{"compound": "gaseous GeBr4", "system": "name: germanium tetrabromide", "method": "binary-encounter-Bethe (BEB) theory on G0W0 levels//ωB97X-D3(BJ)", "remark": "not checked against measurements", "total electron-impact ionization cross section at 12 eV [Å²]": 0.631, "total electron-impact ionization cross section at 15 eV [Å²]": 3.99, "total electron-impact ionization cross section at 20 eV [Å²]": 9.20, "total electron-impact ionization cross section at 30 eV [Å²]": 15.4, "total electron-impact ionization cross section at 50 eV [Å²]": 19.4, "total electron-impact ionization cross section at 70 eV [Å²]": 19.6}
{"compound": "amorphous indium gallium zinc oxide with an atomic ratio of In:Ga:Zn = 3:1:2", "system": "O atom (bonded to 2 In and 1 Ga; 3.26 Å from the defect) at an O vacancy holding one H (charge -1; as H on metal; the missing O was bonded to 1 In and 2 Zn; nearest metals Zn at 1.8 Å, Zn at 2.0 Å, In at 2.1 Å, In at 3.3 Å and Ga at 3.4 Å)", "method": "HSE06 on r2SCAN geometries", "remark": "such values missed their lab check; a learned potential made the glass; it may ionize in a larger cell; metals trap two of the electrons, and in HSE06 such forms are almost never as stable as charge +1", "quadrupole coupling C_Q of ¹⁷O [MHz]": 5.07}
{"compound": "Si-Si bond cleavage in SiH2(NH2)-SiH3 by HF in aqueous solution (Si-rich SiN_x cluster model)", "system": "plus 3 explicit H2O, etchant conc. 1 M, proceeding associatively", "method": "DLPNO-CCSD(T)/CBS//B3LYP-D4 plus ωB97M-V/SMD solvation", "remark": "this method missed its lab check", "Gibbs energy of the product complex relative to the separated reactants (25 °C) [kJ/mol]": -142.1}
{"compound": "Si", "system": "indium–chromium complex (In_Si–Cr_i), ground-state structure at each charge state q", "method": "DD-r2SCAN", "relaxation volume (charge 0) [Å³]": 18.4, "slope of the formation energy with tensile biaxial strain in the (001) plane (charge 0) [meV/%]": -144, "slope of the formation energy with tensile strain under uniaxial stress along [110] (charge 0, minimum over orientations) [meV/%]": -77, "slope of the formation energy with tensile strain under uniaxial stress along [110] (charge 0, maximum over orientations) [meV/%]": -57}
{"compound": "amorphous indium gallium zinc oxide with an atomic ratio of In:Ga:Zn = 2:1:3", "system": "O atom (bonded to 3 In and 1 Zn; 3.31 Å from the defect) at an O vacancy (charge 0; the missing O was bonded to 3 In and 1 Zn; nearest metals In at 1.7 Å, Zn at 1.9 Å, In at 2.5 Å, In at 2.6 Å and In at 3.2 Å)", "method": "LAK on r2SCAN geometries", "remark": "such values missed their lab check; a learned potential made the glass; includes a lasting rearrangement of the glass", "quadrupole coupling C_Q of ¹⁷O [MHz]": 1.42}
{"compound": "reaction 3 Rh(acac)3(g) + 4 SiH3CH3(g) → Rh3Si4(s) + 9 CH3CCH(g) + 4 CH2CO(g) + 14 CO(g) + 43/2 H2(g)", "system": "acac: acetylacetonate", "method": "optB88-vdW//rev-vdW-DF2", "remark": "this method missed its lab check, putting depositions too far uphill", "electronic reaction energy [eV]": 40.50, "reaction free energy with each gas at 1 bar (200 °C) [eV]": 5.78, "reaction free energy with each gas at 1 bar (300 °C) [eV]": -0.29, "reaction free energy with each gas at 1 bar (400 °C) [eV]": -6.37}
{"compound": "O vacancy with 2 added H atoms near the amorphous La2O3/amorphous HfO2 interface", "system": "0.5 Å from interface 1 on the amorphous HfO2 side", "method": "TASK", "remark": "one site in one model; includes a wider rearrangement of the stack; the same calculation in HSE06 missed its lab check", "transition level above valence band of amorphous La2O3 (+2/0) [eV]": 2.43}
{"compound": "solid Zr(C6H10NO)2(NEt2)2 (C6H10NO has SMILES CN=C(C)C=C(C)[O-])", "system": "molecular crystal, space group C2/c, 2 formula units per primitive cell", "method": "PBE0-D4//rev-vdW-DF2", "remark": "the same calculation in rev-vdW-DF2 missed its lab check on differences between like compounds", "sublimation enthalpy at 298 K [kJ/mol]": 107.9}